Computed values

V5Co(010) slab (space group Cmmm), film 6.1 angstroms in thickness by PBEsol => surface energy γ 3.21 J/m²
CaBi2O4 (space group R-3m), two-dimensional crystal, 1L by LDA => energy of cleavage 0.29 J/m²
L-Mg2NF(001) slab, film 7.5 angstroms in thickness by MS-B86bl => surface energy γ 0.81 J/m²
RuPt(110) slab (space group P4/nmm), film 3.8 angstroms in thickness by WC (remark: doubtful: it includes the strain energy of another functional's geometry) => surface energy γ 2.94 J/m²
Ta5TiIn2 (space group I4/mmm) by SG4 => volume per atom 18.2 Å3/atom
Nb2CoNi3 (space group P63/mmc), (10-10) surface, 12.3 Å film by PBEsol => WF 4.37 eV
RhAl3 (space group P4_2/mnm), Ga on the Al site (GaAl) (2-fold site), 1/24 substitution by HSE06 => average DOS within approximately ±0.4 eV of the Fermi level 0.154 states/eV per atom
CdHgZn2S4 (space group I-4), neutral vacant Cd site (VCd), 32-atom supercell, elemental reference states by r²SCAN => energy of formation 4.12 eV
Ge2SSe (space group P3m1), Sb on the Se site (SbSe), 1/9 substitution by MACE-MPA-0 (machine-learned potential) (remark: doubtful: it includes the strain energy of another functional's geometry) => energy of substitution 1.00 eV
Nb4AlC3 (space group P6_3/mmc) by PBEsol => average DOS within approximately ±0.4 eV of the Fermi level 0.304 states/eV per atom
Ti4Nb4Ir(110) slab (space group I4/mmm), film 13.6 angstroms in thickness by SevenNet-l3i5 (machine-learned potential) => surface energy γ 1.69 J/m²
HfTi2SiC4 (space group P3m1) by r2SCAN+rVV10 (remark: doubtful: it includes the strain energy of another functional's geometry) => formation energy from the elements -0.32 eV/atom
ZrAuIn(10-10) slab (space group P-62m), film 12.4 angstroms in thickness by r2SCAN+SOC => average DOS within approximately ±0.2 eV of the Fermi level 0.717 states/eV per atom
tetragonal VIr, Li on the vanadium site (Li_V), 1/16 substitution by PBEsol => lattice parameter a 2.728 Å, cell parameter along the c axis 3.599 Å, average distance from the dopant site to its 12 nearest neighbors 2.676 Å, change in cell volume per atom -0.407 %
Pd6Au5Zn (space group Immm) by SCAN+rVV10 => average DOS within approximately ±0.4 eV of the Fermi level 0.716 states/eV per atom
Cr3W3Os2S8 (space group P1) by PBEsol => average DOS within approximately ±0.4 eV of the Fermi level 0.448 states/eV per atom, G_H 86.49 GPa, Young's modulus (Voigt–Reuss–Hill average) 223.9 GPa, highest phonon frequency at q = 0 for the cell used in the calculation 505.6 1/cm, mixing enthalpy with respect to P-1 W3OsS4 and P-1 Cr3OsS4 6.369 meV/atom, VRH Poisson's ratio 0.294